First-principles data

## amorphous InGaZnO4 (cooled at 3 K/ps), O atom (bonded to 3 In and 1 Ga at 1.80 to 2.38 Å), defect-free, quenched sample 3
HSE06 on r2SCAN geometries results
remark: such values missed their lab check; a learned potential made the glass
nuclear quadrupole coupling constant C_Q of ¹⁷O: -3.38 MHz